Simulation summary

G0W0 from r2SCAN gives vacancy-ordered double perovskite rubidium hexabromotitanate(IV) (start: r²SCAN) a lowest direct E$_{g}$^QP (G0W0 from r2SCAN) of 3.49 eV and an offset of the smallest direct gap above the band gap in G0W0 starting from r2SCAN of 0.03 eV.